Ba2 Co1 Mn1 O6 [C2/m] by r²SCANh → energy gap at the r²SCANh level 2.12 eV, minimum direct gap minus fundamental gap from r2SCANh 0.11 eV
F7 Ge1 Li1 Mn1 [P3] by r²SCANh → energy gap at the r²SCANh level 3.89 eV, minimum direct gap minus fundamental gap from r2SCANh 0.21 eV